Calculated properties

At the HSE06 hybrid DFT level, monoclinic W8PbTa7 [C2/m] (dopants on mutually distant sites) shows a DOS near E_F (about ±0.4 eV) of 0.530 states/eV per atom.
According to HSE06 hybrid DFT, a Sn_Ge^0 center (4-fold site) in tetragonal ordered LaZn2Sn0.5Ge1.5 [P-4m2] (30-atom simulation cell) has a DOS near E_F (about ±0.4 eV) of 0.319 states/eV per atom.
According to r2SCAN meta-GGA, a B_i^0 center in orthorhombic AlCu5Ag6 [Amm2] (36-atom simulation cell) has a DOS near E_F (about ±0.4 eV) of 0.290 states/eV per atom.
At the HSE06 hybrid DFT level, Fe substituting for Co (site 4 of 8) in Rh5Co8Ni3 [P3m1] (12.5% Fe) shows a DOS near E_F (about ±0.4 eV) of 0.438 states/eV per atom, a degree of spin polarisation around E_F of -28.27 %, a total spin moment per cell of 24.14 μB and a max. atomic spin moment m_s of 3.392 μB.